{"compound": "HfScIr2", "space_group": "P42/mmc", "method": "hybrid DFT (HSE06)", "remark": "doubtful: it includes the strain energy of another functional's geometry", "E − E(Fm-3m ordering) [meV/atom]": 5.923}
{"compound": "Fe6AlSnC2", "space_group": "P4/mmm", "system": "P4/mmm order with 67% unlike pairs", "method": "RPA@PBEsol", "remark": "doubtful: it includes the strain energy of another functional's geometry", "E − E(Fm-3m ordering) [meV/atom]": -0.023}
{"compound": "MgZrF6", "space_group": "P4/mmm", "system": "P4/mmm order with 67% unlike pairs", "method": "DFT (r2SCAN)", "E − E(Fm-3m ordering) [meV/atom]": 87.65}
{"compound": "Sr₂TiRuO₆", "space_group": "P4/mmm, no. 123", "system": "P4/mmm atomic arrangement with 33% mixed pairs", "method": "hybrid DFT (HSE06)", "remark": "doubtful: it includes the strain energy of another functional's geometry", "E − E(Fm-3m ordering) [meV/atom]": 64.27}
{"compound": "K2TaAlO6", "space_group": "P4/mmm", "system": "P4/mmm order with 67% unlike pairs", "method": "RPA@r²SCAN", "E − E(Fm-3m ordering) [meV/atom]": 11.30}
{"compound": "Ni₆SiGe", "space_group": "P4/mmm, no. 123", "system": "P4/mmm atomic arrangement with 33% mixed pairs", "method": "DFT (PBEsol)", "E − E(Fm-3m ordering) [meV/atom]": -5.235}
{"compound": "CrPt₆Cu", "space_group": "P4/mmm, no. 123", "system": "P4/mmm atomic arrangement with 33% mixed pairs", "method": "MACE-MPA-0 (machine-learned potential)", "E − E(Fm-3m ordering) [meV/atom]": -4.742}
{"compound": "Pb₂HfTiO₆", "space_group": "P4/mmm, no. 123", "system": "P4/mmm atomic arrangement with 33% mixed pairs", "method": "PET-MAD-S 1.6 (machine-learned potential)", "E − E(Fm-3m ordering) [meV/atom]": 11.91}
{"compound": "Ti2MoRh", "space_group": "P4/mmm", "system": "P4/mmm order with 67% unlike pairs", "method": "MACE-MPA-0 (machine-learned potential)", "E − E(Fm-3m ordering) [meV/atom]": 4.796}
{"compound": "Sr2HgSn", "space_group": "P4/mmm", "system": "P4/mmm order with 33% unlike pairs", "method": "DFT (r2SCAN)", "remark": "doubtful", "E − E(Fm-3m ordering) [meV/atom]": 88.24}
{"compound": "MgZrNi₂", "space_group": "P4/mmm, no. 123", "system": "P4/mmm atomic arrangement with 67% mixed pairs", "method": "DFT (r2SCAN)", "remark": "doubtful", "E − E(Fm-3m ordering) [meV/atom]": 76.92}
{"compound": "ZnMoF6", "space_group": "P4/mmm", "system": "P4/mmm order with 67% unlike pairs", "method": "DFT (r2SCAN)", "remark": "doubtful", "E − E(Fm-3m ordering) [meV/atom]": 18.70}
{"compound": "Ba₂CoOsO₆", "space_group": "P4/mmm, no. 123", "system": "P4/mmm atomic arrangement with 67% mixed pairs", "method": "PET-OMat-S (machine-learned potential)", "E − E(Fm-3m ordering) [meV/atom]": 51.80}
{"compound": "Ba₂TiSnO₆", "space_group": "P4/mmm, no. 123", "system": "P4/mmm atomic arrangement with 67% mixed pairs", "method": "DFT (r2SCAN)", "E − E(Fm-3m ordering) [meV/atom]": 7.063}
{"compound": "Fe₆PtNi", "space_group": "P4/mmm, no. 123", "system": "P4/mmm atomic arrangement with 67% mixed pairs", "method": "PET-OMat-S (machine-learned potential)", "remark": "doubtful: the cells may differ in a second way, such as a distortion that only some of them made, so their differences needn't come from the stated change", "E − E(Fm-3m ordering) [meV/atom]": -13.61}
{"compound": "TiNiCo6", "space_group": "P4/mmm", "system": "P4/mmm order with 67% unlike pairs", "method": "DFT (PBEsol)", "E − E(Fm-3m ordering) [meV/atom]": -13.46}